Computed values

orthorhombic PdNiAg<sub>2</sub> in No. 47
functional: PET-OMat-S (machine-learned potential)
remark: without LO-TO splitting
maximum zone-center phonon frequency (no LO-TO splitting): 200 cm⁻¹